DFT (PBE) gives HfZrNbN$_{3}$ in P3m1 a theoretical VBM–CBM gap of 0.00 eV.
GW (G₀W₀@PBE) predicts that Al$_{3}$Ga$_{3}$P$_{4}$As$_{2}$ in Cm ((1,1) superlattice) has a theoretical VBM–CBM gap of 1.99 eV.